Calculated properties

According to AMSET without the carriers' screening of phonons (r2SCAN's bands fitted to HSE06's, with spin-orbit coupling), CsBe4P3 in P4/mmm has a relative contribution of polar optical phonons to electron scattering in the pure crystal at 900 K of 94 %, a best-to-worst-axis S²σ ratio at 900 K from AMSET, at the electron concentration that maximizes the best-axis S²σ of 34.0, a maximum n-type power factor along the best axis at 900 K (AMSET) of 24.6 μW/(cm K²), an electrical conductivity σ calculated with AMSET for 10¹⁹ cm⁻³ electron doping at 900 K of 26 S/cm and an AMSET-calculated mobility at 900 K for an electron concentration of 10¹⁹ cm⁻³ of 16 cm²/Vs.
At the DFT-r2SCAN level, CaYO(BO3) in Pnma shows a modulus of elasticity in shear of 50 GPa and a Young's modulus E of 129 GPa.
At the Boltzmann equation in r2SCAN level, ZrO2 in P42/nmc shows a relative coherence contribution to the lattice thermal conductivity at 300 K (BTE, r2SCAN) of 8.57 %, a lattice thermal conductivity anisotropy κ_max/κ_min at 300 K (r2SCAN) of 1.38, a r2SCAN phonon thermal conductivity κph in the direction of poorest heat conduction at 300 K of 4.41 W m⁻¹ K⁻¹, an average frequency-normalised phonon broadening at 300 K at the r2SCAN level of 5.1 % and a directionally averaged lattice thermal conductivity κL at 300 K from the r2SCAN phonon BTE of 5.53 W m⁻¹ K⁻¹. Experimentally, it has a thermal conductivity of 2.5 W/(m K) (tetragonal, ceramic, 293 K, Y2O3-stabilised (Y-TZP)).
At the DFT-r2SCAN level, AlGeP in P3m1 shows a D_calc of 3.38 g/cm³, a formation energy ΔEcp relative to the most competing phases of 63 meV/atom and an atomisation energy per atom of 4.06 eV per atom.
At the r2SCAN+U, at 300 K with vibrations level, V25O32 in P1 shows a mean atomic volume at T = 300 K including lattice vibrations from r2SCAN with a Hubbard U correction of 10.56 Å³ per atom.
At the DFT-r2SCAN level, Ga4GeSb2Te in I-4 (temperature: 300) shows a largest principal value of the r2SCAN BTE lattice thermal conductivity tensor at 300 K of 13.96 W m⁻¹ K⁻¹, a Tr(κL)/3 of the isotopically pure material at 300 K (BTE, r2SCAN functional) of 13.55 W m⁻¹ K⁻¹, a four-phonon (4ph) share of scattering among the phonons responsible for heat transport at 300 K from the Peierls–Boltzmann equation in r2SCAN of 9.7 %, a phonon mean free path at 50% cumulative lattice thermal conductivity at 300 K (BTE, r2SCAN) of 130.8 nm, a lattice contribution to the thermal conductivity along a at 300 K (Boltzmann transport, r2SCAN functional) of 13.96 W m⁻¹ K⁻¹ and a κ_lat,b (300 K, BTE, r2SCAN) of 13.96 W m⁻¹ K⁻¹.
At the DFT-r2SCAN level, BaZnOTe in Cmcm shows a D_calc of 6.08 g/cm³, a formation energy ΔEcp relative to the most competing phases of 92 meV/atom and an atomisation energy per atom of 3.94 eV per atom.
According to DFT-PBEsol, La3Hg13 in Amm2 (wavelength: 350, thickness: 10) has a lowest principal plasma energy of 3.06 eV, a second-largest principal plasma energy ħω_p as a fraction of the largest of 0.92, an optical reflectivity at a wavelength of 350 nm of 57 %, a plasmonic figure of merit −ε′/ε″ at 350 nm of 0.66, a color coordinate L* of 82 and a red–green coordinate a* of 3.
At the r2SCAN+rVV10 level, Ag2HgGeSe4 in I-4 shows a ΔEf of -0.23 eV per atom.
According to DFT-PBEsol, Ti4WIr3(2 1 1) surface in Im-3m has a surface energy per unit area of 2.73 J/m^2.
At the r2SCAN+U level, the (010) surface of Ni2V2O7 in P21/c shows an IP of 8.05 eV.
At the revTPSS level, Zr2Co2In in P4/mbm shows a D_calc of 8.36 g/cm³ and a total density of states (TDOS) at EF of 0.89 per eV per atom.
According to r2SCAN+rVV10, Li2MgSiSe4 in I-42m has a modulus of elasticity in shear of 17 GPa and a Young's modulus E of 45 GPa.
According to DFT-r2SCAN, CaSc9ZrO15(BO3) in P6_3/m has a ΔEf of -3.67 eV per atom.
According to DFT-r2SCAN, Sr2Au3In4 in P-62m has a modulus of elasticity in shear of 22 GPa and a Young's modulus E of 59 GPa.
According to r2SCAN+rVV10, simmonsite Na2LiAlF6(1 0 0) surface has a surface energy per unit area of 0.71 J/m^2.